Compound; Space group; Method; Crystallographic density Dx [g/cc]; Energy above the lowest-energy combination of other phases [meV/atom]; Cohesive energy of the solid [eV atom⁻¹]; D(EF) [per eV per atom]
IrPdIn2; P21; r2SCAN+rVV10; 12.63; 69; 4.66; 0.49